formula & symmetry & case & method & remark & result \\
\hline
Hf$_4$S$_4$SeTe$_3$ & #156 & O$_{S}$ (site 2 of 4), 1 in 12 & rVV10 & - & ΔE$_{sub}$ -2.07 eV \\
Mg$_2$Au$_3$Ag$_3$ & #71 & Hg$_{Au}$ (14-fold site), 1 in 12 & HSE06 & - & ΔE$_{sub}$ 0.42 eV \\
HfNH & #216 & (110) surface, 10.4 Å film & PET-OMAD-S+D3(BJ) (machine-learned potential) & - & surface formation energy 2.25 J m⁻² \\
K$_5$LiSb$_2$ & #166 & (11-20) surface, 11.9 Å film & HISS & - & calculated direct gap E$_g$,dir 0.892 eV \\
PdSe & #194 & - & vdW-DF-cx & - & electronic density of states near the Fermi level (within about 0.4 eV) 0.546 states/eV per atom \\
LaScP & #139 & Zr$_{Sc}$, 10% Zr & PBEsol & - & electronic density of states near the Fermi level (within about 0.4 eV) 1.188 states/eV per atom \\
BeGeAs2 & I-42d & - & PET-MAD-S 1.6 (machine-learned potential) & - & volume 19.9 A^3/atom \\
Al$_2$BP$_2$As & #156 & Se$_{P}$ (next to 1 B), 1 in 18 & LDA & doubtful: it includes the strain energy of another functional's geometry & ΔE$_{sub}$ 0.70 eV \\
ScIrAu$_2$ & #123 & neutral V$_{Au}$, 32-atom cell & r2SCAN & - & average displacement of first-nearest-neighbor atoms away from the defect site -0.055 Å; maximum atomic displacement in the host lattice 0.104 Å \\
YPd$_3$AuB & #162 & neutral Pd$_{Y}$ (18-fold site), 36-atom cell & r2SCAN & - & electronic density of states near the Fermi level (within about 0.4 eV) 0.330 states/eV per atom \\
LiZnBO3 & P-1 & Si substituting for B (site 2 of 2), 1 in 8 & r2SCAN & - & ΔE$_{sub}$ 1.67 eV \\
ZrMn$_2$B$_2$ & #139 & - & HSE06 & - & electronic density of states near the Fermi level (within about 0.4 eV) 0.365 states/eV per atom; spin polarization near the Fermi level -11.49 %; maximum local spin moment 3.045 μB \\
MnGaB & Cmmm & (100) surface, 8.4 Å film & PBEsol & - & work function 4.53 eV \\
NbMoAl$_6$ & #12 & Zr$_{Nb}$, 1 in 4 & r2SCAN & - & electronic density of states near the Fermi level (within about 0.4 eV) 0.196 states/eV per atom; spin polarization near the Fermi level 30.04 %; total magnetization of the cell 2.201 μB; maximum local spin moment 0.496 μB \\
Cd$_3$S$_2$Se & #43 & (010) surface, 12.5 Å film & r2SCAN & - & E$_{vac}$ − E$_{VBM}$ 6.18 eV \\
MgCdO$_2$ & #59 & (010) surface, 4.5 Å film & HSE06 & - & E$_{vac}$ − E$_{CBM}$ 3.02 eV \\